With r²SCAN, we obtain for tetragonal Ta$_{5}$Mn$_{4}$Fe intermetallic (P4/mmm) an E$_{form}$ of -0.1 eV/atom.

With TASK, we obtain for tetragonal zirconium platinum gallium antimonide Zr$_{2}$Pt$_{2}$GaSb (I$\bar{4}$2d) (remark: doubtful) a m$_{e}$* of 0.97 m₀.

With r²SCAN-L, we obtain for cubic carbon (C) (Fd$\bar{3}$m) a theoretical band gap of 4.2 eV. In the lab, it shows a band gap of 5.5 eV (diamond, 298 K).

With r²SCAN, we obtain for rhombohedral scandium zinc indium oxide ScZn$_{3}$InO$_{6}$ (R3m) a lattice parameter along the a axis of 3.355 angstrom and a c-axis length of 41.88 angstrom.

With vdW-DF, we obtain for vacancy-ordered double perovskite rubidium hexachlorotitanate(IV) (Fm$\bar{3}$m) a bulk modulus B of 15 GPa.

Calculations on the (0 1 0) facet of orthorhombic Ta$_{4}$Pd intermetallic (Fmmm) (4.5 Å film) with HSE (remark: doubtful: it includes the strain energy of another functional's geometry) yield a surface energy per unit area of 2.4 J/m2.

Calculations on Al incorporated on the Ga sublattice (AlGa) (next to 2 As and 2 Bi) in monoclinic Ga$_{4}$As$_{3}$Bi (C2) (1 in 24) with r²SCAN yield a substitutional energy of -0.1 eV.

With r²SCAN+SOC, we obtain for the (100) surface of Au6Ag2Zn3 (C2/m) (13.9 Å film) a density of states N(E) averaged over approximately E$_{F}$ ± 0.2 eV of 0.309 states/eV per atom.

Calculations on Ag6Te2Se6BrCl (R3m) with GGA-PBEsol yield an E$_{form}$ of -0.1 eV/atom.

Calculations on Sr incorporated on the Ca sublattice (SrCa) (8-fold site) in rhombohedral calcium iridium oxide Ca$_{4}$IrO$_{6}$ (R$\bar{3}$c) (1 in 16) with r²SCAN0 yield a theoretical largest E$_{g}$ near the Fermi energy of 2.478 eV, a theoretical HOMO-LUMO energy gap ΔE$_{HL}$ of 2.215 eV, a total spin moment per cell of 4 μB and a maximum local spin moment of 0.603 μB.

With v2-sregTM, we obtain for the (1 1 0) facet of tetragonal Mg$_{2}$Rh intermetallic (I4/mmm) (11.2 Å film) (remark: doubtful) a density of states N(E) averaged over approximately E$_{F}$ ± 0.2 eV of 0.463 states/eV per atom.

With HSE, we obtain for orthorhombic V$_{5}$Al intermetallic (Cmmm) a density of states N(E) averaged over approximately E$_{F}$ ± 0.4 eV of 0.603 states/eV per atom, a modulus of rigidity (Hill average) of 72.00 GPa, an E$_{VRH}$ of 191.3 GPa, a Poisson's ratio (Voigt–Reuss–Hill average) of 0.329, a longitudinal wave speed c$_{L}$ in a polycrystal of 6.970 km/s and a transverse sound velocity v$_{t}$ of the polycrystalline aggregate of 3.520 km/s.